| compound | symmetry | case | method | remark | result |
|---|---|---|---|---|---|
| Np$_{4}$S$_{3}$O | No. 221 | - | DFT-r2SCAN | - | calculated E$_{gap}$ 0.00 eV |
| Y$_{2}$Sc$_{2}$Ge$_{2}$N | No. 139 | (100) surface plane, 6.4 Å slab | PET-OMAD-S (machine-learned potential) | - | surface energy 1.45 J m⁻² |
| La5YO9 | P31m | Ca substituting for La (7-fold site), 1 in 10 | DFT-r2SCAN | - | net spin magnetisation per cell 1.001 Bohr magnetons; largest single-site spin moment (m$_{max}$) 0.112 Bohr magnetons |
| MgSO$_{4}$ (magnesium sulfate) | No. 82 | - | DFT-HSE06 | - | calculated maximum bandgap in the neighbourhood of the Fermi energy 7.531 eV; calculated E$_{LUMO}$ − E$_{HOMO}$ 7.531 eV |
| SrCaU$_{2}$O$_{8}$ | No. 10 | - | DFT-PBEsol | - | calculated maximum bandgap in the neighbourhood of the Fermi energy 2.096 eV; calculated E$_{LUMO}$ − E$_{HOMO}$ 2.096 eV |
| V8W | I4/mmm | (101) surface, 8.5 Å film | HSEsol | - | density of electronic states g(E) within roughly 0.2 eV on either side of the Fermi level 0.926 states/eV per atom |
| FeCo$_{5}$ | No. 123 | (101) surface plane, 14.3 Å slab | DFT-PBEsol | - | workfunction 4.64 eV |
| Zn$_{5}$SSe$_{3}$Te | No. 160 | - | r2SCAN+rVV10+SOC | doubtful: it includes the strain energy of another functional's geometry | heat of formation -0.77 eV per atom |